First-principles data

We ran HSE06 on r2SCAN geometries on a Ga atom (bonded to 5 O; 3.81 Å from the defect) at an O vacancy holding one H (charge +1; as H on metal; the missing O was bonded to 2 Ga and 1 Zn; nearest metals Ga at 1.6 Å, Zn at 1.9 Å, Ga at 2.1 Å, Zn at 3.4 Å and Zn at 3.7 Å) in non-crystalline Ga-Zn oxide of metal composition Ga:Zn = 2:1 (remark: such values missed their lab check; a learned potential made the glass) and found that its quadrupole coupling C_Q of ⁷¹Ga is 17.5 MHz.